DFT results

harmonic transition-state theory on rev-vdW-DF2 gives the reaction Mo(CH2CHCH2)(Cp)* → Mo(CH2CHCH2)* + (Cp)* on Mo(110) (remark: this method missed its lab check on barriers; close to its periodic image, so may depend on the cell's size; DFT didn't follow the whole path) a log10(k_1/s⁻¹), forward step, T = 200 °C of 3.5, a log10(k_1/s⁻¹), forward step, T = 300 °C of 5.1, a log10(k_1/s⁻¹), forward step, T = 400 °C of 6.2 and a common logarithm of the rate constant of the back reaction in s⁻¹ per site, at 300 °C and unit coverages of 3.6.
harmonic transition-state theory on RPBE//rev-vdW-DF2 gives the bond scission of adsorbed HCOO that gives CO₂* and H* on ruthenium (101̄1) a log10(k_1/s⁻¹), forward step, T = 200 °C of 4.9, a log10(k_1/s⁻¹), forward step, T = 300 °C of 6.2, a log10(k_1/s⁻¹), forward step, T = 400 °C of 7.2 and a common logarithm of the rate constant of the back reaction in s⁻¹ per site, at 300 °C and unit coverages of 8.0.